Computed values

Al (I4/mmm), substitutional vanadium, 1 in 36 by LDA => electronic density of states near the Fermi level (within about 0.4 eV) 0.427 states/eV per atom
CrVO4-type PVO4 (Cmcm), neutral Vac_P center, 36-atom cell, from the pure elements by r2SCAN (remark: not the ground state) => E_f 5.94 eV